Simulation summary

Sr interstitial in hydrogenated amorphous silicon carbonitride (a-SiCN:H, 39 at.% H), mean over cells' lowest sites
functional: PBEsol on r2SCAN geometries
remark: not checked against measurements; the glass is a bond-switching model; a charge between them is left out, as it didn't stay on the guest
(+2/0) CTL above the VBM: 1.38 eV

S on Mo's site in free-standing monolayer MoS2 (2H) under 4% biaxial tension
functional: r2SCAN+rVV10 with spin–orbit coupling
remark: such values missed their lab check
(+1/0) CTL above the VBM: -0.38 eV
(+1/0) CTL below the CBM: 1.26 eV
charge-state transition energy E(+1/0) on the absolute vacuum scale: -6.28 eV
(0/-1) CTL above the VBM: 0.99 eV
(0/-1) CTL below the CBM: -0.11 eV
charge-state transition energy E(0/-1) on the absolute vacuum scale: -4.91 eV

α-quartz silicon dioxide (space group P3221), Au_i center, in its lowest form at each charge
functional: DD-r2SCAN
remark: a doubtful state; not checked against measurements
(+1/-1) CTL above the VBM: 6.58 eV
pressure coefficient of ε(+1/-1) − EV: 81 meV/GPa
pressure derivative of the (+1/-1) level depth below the conduction-band minimum: 48 meV/GPa

rutile (titania), Cl_O center
functional: r2SCAN with HSE06 band edges + a polaron self-interaction correction
remark: the host's gap is unsure; this method missed its lab check
(+1/0) CTL above the VBM: 3.29 eV
(+1/0) CTL below the CBM: 0.09 eV

β-silicon carbide, P_Si-H_i pair, in its lowest form at each charge
functional: DD-r2SCAN
remark: the pair may not be bound; not checked against measurements
(+2/0) CTL above the VBM: 1.47 eV
pressure coefficient of ε(+2/0) − EV: -1 meV/GPa
pressure derivative of the (+2/0) level depth below the conduction-band minimum: -1 meV/GPa

vacancy on an inner site of S in free-standing monolayer TiS3
functional: r2SCAN+rVV10 with spin–orbit coupling
remark: such values missed their lab check
(+2/+1) CTL above the VBM: -0.47 eV
(+2/+1) CTL below the CBM: 0.99 eV
charge-state transition energy E(+2/+1) on the absolute vacuum scale: -6.06 eV

alpha-silicon nitride (space group P31c), In_Si center, on the 6c site with 4 N neighbours at a mean 1.74 Å
functional: r2SCAN with HSE06 band edges
remark: an unsure finite-size correction; the carriers may be the host's own; a charge may not be stable; the host's gap may be too narrow; this method missed its lab check
(-1/-3) CTL above the VBM: 5.68 eV
(-1/-3) CTL below the CBM: 0.45 eV

monoclinic HfO2 (space group P21/c), Rh on Hf's site, net spin 1 μB at charge 0 and 0 μB at charge -1
functional: hybrid DFT (HSE06)
(0/-1) CTL above the VBM: 1.80 eV
(0/-1) CTL below the CBM: 3.92 eV

monoclinic IGZO (InGaZnO4) (space group P2/m), N_i center, with its cations ordered, net spin 2 μB at charge +1 and 1 μB at charge 0, in a metastable form at charge +1
functional: DD-r2SCAN
remark: one charge is never the lowest (negative U)
(+1/0) CTL above the VBM: 2.44 eV
(+1/0) CTL below the CBM: 1.64 eV

silicon (Si), Rh_Si center, in its lowest form at each charge
functional: DFT (r2SCAN)
remark: the spin is unsure
(0/-1) CTL above the VBM: 0.75 eV
pressure coefficient of ε(0/-1) − EV: -10 meV/GPa
pressure derivative of the (0/-1) level depth below the conduction-band minimum: -8 meV/GPa
experimental value: Si (Fd-3m): defect level below the conduction band = 0.32 eV (single crystal, for Rh, acceptor, substitutional, quenched sample)

ferroelectric lithium tantalate, Si_Ta center
functional: DD-RSH-CAM
remark: this method missed its lab check
(+3/+2) CTL above the VBM: 2.42 eV
(+3/+2) CTL below the CBM: 4.20 eV
(+2/-1) CTL above the VBM: 2.54 eV
(+2/-1) CTL below the CBM: 4.08 eV

isolated Sn adatom on an unsupported SnO monolayer
functional: r2SCAN+rVV10 with spin–orbit coupling
remark: such values missed their lab check
(0/-1) CTL above the VBM: 2.51 eV
(0/-1) CTL below the CBM: 0.90 eV
charge-state transition energy E(0/-1) on the absolute vacuum scale: -3.35 eV
(-1/-2) CTL above the VBM: 3.42 eV
(-1/-2) CTL below the CBM: -0.01 eV
charge-state transition energy E(-1/-2) on the absolute vacuum scale: -2.44 eV

O adatom on a freestanding 2H-WTe2 monolayer
functional: r2SCAN+rVV10 with spin–orbit coupling
remark: the same atoms are lower as another defect; such values missed their lab check
(0/-1) CTL above the VBM: 1.07 eV
(0/-1) CTL below the CBM: -0.21 eV
charge-state transition energy E(0/-1) on the absolute vacuum scale: -3.52 eV

O2_Se in free-standing monolayer 1T-SnSe2
functional: rev-vdW-DF2
remark: the same atoms are lower as another defect; one charge is never the lowest in HSE06 (negative U); such values missed their lab check
(+2/+1) CTL above the VBM: -0.21 eV
(+2/+1) CTL below the CBM: 0.93 eV
charge-state transition energy E(+2/+1) on the absolute vacuum scale: -6.39 eV

2H-MoTe2 (space group P63/mmc), Sn on Te's site
functional: r2SCAN+rVV10 with HSE06 band edges
remark: a charge may not be stable
(-1/-2) CTL above the VBM: 0.97 eV
(-1/-2) CTL below the CBM: 0.22 eV

C on B's site beside C on N's site in free-standing monolayer h-BN
functional: r2SCAN+rVV10
remark: such values missed their lab check
(+1/0) CTL above the VBM: -0.35 eV
charge-state transition energy E(+1/0) on the absolute vacuum scale: -6.39 eV

Se-substitutional Ni in freestanding ML 2H-MoSe2
functional: r2SCAN+rVV10 with spin–orbit coupling
remark: such values missed their lab check
(+1/0) CTL above the VBM: -0.29 eV
(+1/0) CTL below the CBM: 1.76 eV
charge-state transition energy E(+1/0) on the absolute vacuum scale: -5.77 eV
(0/-1) CTL above the VBM: 1.36 eV
(0/-1) CTL below the CBM: 0.10 eV
charge-state transition energy E(0/-1) on the absolute vacuum scale: -4.12 eV

oxygen interstitial in a-In2O3, at a site where it rests at charge 0 as a peroxide ion, with O bonded to In at 2.13 Å, In at 2.21 Å, and O bonded to In at 2.18 Å, In at 2.28 Å
functional: hybrid DFT (HSE06)
remark: a learned potential made the glass; not checked against measurements, and a related check on crystals missed; one site in one model
(0/-2) CTL above the VBM: 1.68 eV

α-Al2O3 (space group R-3c), Pd on Al's site, net spin 1 μB at charge -2 and 0 μB at charge -3
functional: hybrid DFT (HSE06)
(-2/-3) CTL above the VBM: 6.62 eV
(-2/-3) CTL below the CBM: 1.49 eV

monoclinic zirconium oxide (space group P21/c), N_O-V_O pair, in its lowest form at each charge
functional: DD-r2SCAN
remark: not checked against measurements
(+1/0) CTL above the VBM: 4.34 eV
pressure coefficient of ε(+1/0) − EV: 0 meV/GPa
pressure derivative of the (+1/0) level depth below the conduction-band minimum: 2 meV/GPa

O interstitial in amorphous In-Ga-O (In:Ga = 1:5), at a site where it rests at charge 0 as a peroxide ion, with O bonded to Ga at 1.99 Å, Ga at 2.07 Å, and O bonded to Ga at 1.88 Å, Ga at 2.34 Å
functional: DFT (r2SCAN)
remark: a learned potential made the glass; not checked against measurements, and a related check on crystals missed; one site in one model
(0/-2) CTL above the VBM: 0.26 eV

cubic carbon (C) (space group Fd-3m), Rh_C center
functional: DD-RSH-CAM
remark: less sure for a partly filled d or f shell
(+1/0) CTL above the VBM: 3.12 eV
(+1/0) CTL below the CBM: 2.44 eV
(0/-1) CTL above the VBM: 4.38 eV
(0/-1) CTL below the CBM: 1.17 eV

Mo on W's site beside an adatom of H in free-standing monolayer 2H-WS2
functional: rev-vdW-DF2
remark: the same atoms are lower as another defect; such values missed their lab check
(+1/0) CTL above the VBM: 0.80 eV
(+1/0) CTL below the CBM: 1.06 eV
charge-state transition energy E(+1/0) on the absolute vacuum scale: -5.12 eV

monoclinic gallia, Nb_Ga center, on the 4i site with 6 O neighbours at a mean 2.00 Å
functional: G0W0@r2SCAN + r2SCAN relaxation energies
remark: a lower state may be missing; less sure for a partly filled d or f shell; the host's gap may be too narrow; not converged with the cell's size; not checked against measurements
(+2/+1) CTL above the VBM: 3.32 eV